First-principles data

| formula | case | method | remark | segregation energy from a substitutional site in bulk Mo (negative if bound) [eV] |
|---|---|---|---|---|
| Rh at the Σ13 (510)[001] symmetric tilt grain boundary in bcc Mo | substituting on the most compressed Mo site, one solute atom per 0.76 nm² | r2SCAN meta-GGA | this method missed its lab check | -0.48 |